First-principles data

* orthorhombic Au4Bi4O4SeS3 (Imm2): DFT (PBEsol) mixing enthalpy with respect to Cmme AuBiOS and Cmme AuBiOSe 2.040 meV per atom